an isolated pair of neutral Nb and Cs atoms, lowest electronic state found, relative to the separate atoms by scalar-relativistic r2SCAN (remark: not checked against measurements) -> interaction energy (1.4 Å apart) 59.60 eV, interaction energy (1.5 Å apart) 40.21 eV, interaction energy (1.6 Å apart) 27.11 eV, interaction energy (1.8 Å apart) 12.06 eV, interaction energy (2 Å apart) 5.060 eV, interaction energy (2.2 Å apart) 1.793 eV
isolated neutral Y–Mo atom pair, lowest electronic state found, relative to the separate atoms by scalar-relativistic Hartree-Fock (remark: not checked against measurements) -> interaction energy (0.7 Å apart) 813.0 eV, interaction energy (0.8 Å apart) 507.3 eV, interaction energy (0.9 Å apart) 317.6 eV, interaction energy (1 Å apart) 199.8 eV, interaction energy (1.1 Å apart) 126.9 eV, interaction energy (1.2 Å apart) 81.50 eV
an isolated pair of neutral Tl and Pb atoms, lowest electronic state found, relative to the separate atoms by scalar-relativistic LDA (remark: not checked against measurements) -> interaction energy (1 Å apart) 423.8 eV, interaction energy (1.1 Å apart) 271.4 eV
isolated neutral O–Sr atom pair, lowest electronic state found, relative to the separate atoms by scalar-relativistic LDA (remark: not checked against measurements) -> interaction energy (1 Å apart) 39.93 eV, interaction energy (1.1 Å apart) 21.80 eV, interaction energy (1.2 Å apart) 11.07 eV, interaction energy (1.3 Å apart) 4.463 eV, interaction energy (1.4 Å apart) 0.223 eV, interaction energy (1.5 Å apart) -2.534 eV
an isolated pair of neutral Ag and Ir atoms, lowest electronic state found, relative to the separate atoms by scalar-relativistic ωB97M-V (remark: not checked against measurements) -> interaction energy (0.4 Å apart) 8059.4 eV, interaction energy (0.45 Å apart) 5581.2 eV, interaction energy (0.5 Å apart) 3976.3 eV, interaction energy (0.6 Å apart) 2171.6 eV, interaction energy (0.7 Å apart) 1245.1 eV, interaction energy (0.8 Å apart) 725.7 eV
isolated neutral Sr–Lu atom pair, lowest electronic state found, relative to the separate atoms by scalar-relativistic MP2 (remark: not checked against measurements) -> interaction energy (1.1 Å apart) 141.2 eV, interaction energy (1.2 Å apart) 92.94 eV, interaction energy (1.3 Å apart) 62.62 eV, interaction energy (1.4 Å apart) 42.80 eV, interaction energy (1.5 Å apart) 29.60 eV, interaction energy (1.6 Å apart) 20.63 eV
isolated neutral Nb–In atom pair, lowest electronic state found, relative to the separate atoms by scalar-relativistic Hartree-Fock (remark: not checked against measurements) -> interaction energy (0.8 Å apart) 588.8 eV, interaction energy (0.9 Å apart) 360.5 eV, interaction energy (1 Å apart) 230.4 eV, interaction energy (1.1 Å apart) 152.7 eV, interaction energy (1.2 Å apart) 103.8 eV, interaction energy (1.3 Å apart) 71.60 eV
isolated neutral N–Os atom pair, lowest electronic state found, relative to the separate atoms by scalar-relativistic r2SCAN (remark: not checked against measurements; lacks spin-orbit coupling, which matters here) -> interaction energy (0.8 Å apart) 132.8 eV, interaction energy (0.9 Å apart) 72.61 eV, interaction energy (1 Å apart) 38.43 eV, interaction energy (1.1 Å apart) 18.57 eV, interaction energy (1.2 Å apart) 6.942 eV, interaction energy (1.3 Å apart) 0.099 eV
isolated neutral Ar–Co atom pair, lowest electronic state found, relative to the separate atoms by scalar-relativistic Hartree-Fock (remark: not checked against measurements) -> interaction energy (1.1 Å apart) 49.61 eV, interaction energy (1.2 Å apart) 34.63 eV, interaction energy (1.3 Å apart) 24.62 eV, interaction energy (1.4 Å apart) 17.46 eV, interaction energy (1.5 Å apart) 12.41 eV, interaction energy (1.6 Å apart) 9.025 eV
an isolated pair of neutral Os and Bi atoms, lowest electronic state found, relative to the separate atoms by scalar-relativistic Hartree-Fock (remark: not checked against measurements) -> interaction energy (0.45 Å apart) 8223.7 eV, interaction energy (0.5 Å apart) 5709.3 eV, interaction energy (0.6 Å apart) 2986.7 eV, interaction energy (0.7 Å apart) 1682.5 eV, interaction energy (0.8 Å apart) 991.3 eV, interaction energy (0.9 Å apart) 606.1 eV
isolated neutral C–Sr atom pair, lowest electronic state found, relative to the separate atoms by scalar-relativistic CCSD(T) (remark: not checked against measurements) -> interaction energy (0.9 Å apart) 69.25 eV, interaction energy (1 Å apart) 41.93 eV, interaction energy (1.1 Å apart) 25.58 eV, interaction energy (1.2 Å apart) 15.84 eV, interaction energy (1.3 Å apart) 9.958 eV, interaction energy (1.4 Å apart) 6.273 eV
isolated neutral Te–Au atom pair, lowest electronic state found, relative to the separate atoms by scalar-relativistic ωB97M-V (remark: not checked against measurements) -> interaction energy (0.4 Å apart) 8800.4 eV, interaction energy (0.45 Å apart) 6144.9 eV, interaction energy (0.5 Å apart) 4446.5 eV, interaction energy (0.6 Å apart) 2495.3 eV, interaction energy (0.7 Å apart) 1444.8 eV, interaction energy (0.8 Å apart) 863.1 eV
an isolated pair of neutral K and Ge atoms, lowest electronic state found, relative to the separate atoms by scalar-relativistic ωB97M-V (remark: not checked against measurements) -> interaction energy (0.2 Å apart) 11239.0 eV, interaction energy (0.25 Å apart) 6865.7 eV, interaction energy (0.3 Å apart) 4438.0 eV, interaction energy (0.35 Å apart) 3028.7 eV, interaction energy (0.4 Å apart) 2167.1 eV, interaction energy (0.45 Å apart) 1593.3 eV
isolated neutral Sr–Xe atom pair, lowest electronic state found, relative to the separate atoms by scalar-relativistic ωB97M-V (remark: not checked against measurements) -> interaction energy (0.35 Å apart) 8085.9 eV, interaction energy (0.4 Å apart) 5547.1 eV, interaction energy (0.45 Å apart) 3960.1 eV, interaction energy (0.5 Å apart) 2939.4 eV, interaction energy (0.6 Å apart) 1718.2 eV, interaction energy (0.7 Å apart) 1024.9 eV
isolated neutral Ne–V atom pair, lowest electronic state found, relative to the separate atoms by scalar-relativistic ωB97M-V (remark: not checked against measurements) -> interaction energy (2.6 Å apart) 0.164 eV
isolated neutral Li–Te atom pair, lowest electronic state found, relative to the separate atoms by scalar-relativistic r2SCAN (remark: not checked against measurements) -> interaction energy (1.4 Å apart) 7.501 eV, interaction energy (1.5 Å apart) 4.682 eV, interaction energy (1.6 Å apart) 2.616 eV, interaction energy (1.8 Å apart) 0.038 eV, interaction energy (2 Å apart) -1.546 eV